{"compound": "Ba2Ca2MgSi2N6", "space_group": "C2/c", "method": "an estimate of Ce³⁺'s light (r2SCAN+U ΔSCF and a learned potential's force constants)", "estimated Ce³⁺ Stokes shift [eV]": 0.43, "predicted full width at half maximum of each of the two Ce³⁺ emission sub-bands at 300 K [meV]": 273}
{"compound": "TaAu2", "space_group": "Immm, no. 71", "system": "(101)-oriented surface", "method": "r²SCAN", "surface energy [J/m^2]": 1.2}
{"compound": "Ta2NiS6", "space_group": "Cc, no. 9", "system": "anion: S", "method": "r2SCAN+rVV10", "hydrolysis energy (forming H2S) [eV per H₂O]": -0.62}
{"compound": "Cs3CuMgSF4", "space_group": "P2_1/m, no. 11", "method": "r²SCAN", "ΔHf [eV atom⁻¹]": -2.5}
{"compound": "Nb3Rh", "space_group": "P4/mmm, no. 123", "system": "(221)-oriented surface", "method": "r²SCAN", "electron work function [eV]": 4.3}
{"compound": "Y3SiTe2", "space_group": "C2/m, no. 12", "method": "r²SCAN", "incompressibility [GPa]": 64}
{"compound": "Rb2Mo3O10", "space_group": "Pnma", "method": "r2SCAN+U+rVV10", "net magnetic moment μ [μB/atom]": 0.0}
{"compound": "CuNi2Se6", "space_group": "Pbca, no. 61", "method": "r²SCAN", "incompressibility [GPa]": 76}
{"compound": "ZnFeCr4O8", "space_group": "F-43m, no. 216", "system": "(103)-oriented surface", "method": "r²SCAN", "remark": "may be polar", "surface energy [J/m^2]": 1.8}
{"compound": "CaEr3Co7Si7", "space_group": "P4/nmm, no. 129", "method": "r2SCAN, with faces that a learned potential relaxed and DFT didn't", "5 nm particle formation energy from slabs optimized with a machine learning potential rather than DFT [eV atom⁻¹]": -0.543}
{"compound": "LiY7Cu16O32", "space_group": "P1", "method": "HSE", "calculated electronic band gap [eV]": 1.7}
{"compound": "tantalum dioxyfluoride", "space_group": "P6/mmm, no. 191", "method": "r²SCAN", "incompressibility [GPa]": 95, "measured": "TaO2F (Pm-3m): bulk modulus 36 GPa"}
{"compound": "Cs2GeCl4", "space_group": "C2/m, no. 12", "method": "HSE", "calculated minimum direct energy gap [eV]": 4.71, "calculated band gap including spin-orbit coupling [eV]": 4.57}
{"compound": "YPd5Ag4", "space_group": "Cmmm, no. 65", "system": "(010)-oriented surface", "method": "r²SCAN", "electron work function [eV]": 4.5}
{"compound": "KNaB2Te2O10", "space_group": "Pna2_1, no. 33", "method": "DD-r2SCANH with spin-orbit coupling", "calculated electronic band gap [eV]": 6.2}
{"compound": "MgZn5O6", "space_group": "P63cm", "method": "HSE", "calculated minimum direct energy gap [eV]": 2.86, "mass per unit volume [g cm⁻³]": 5.19, "E_compound − E_competing phases [meV atom⁻¹]": 19}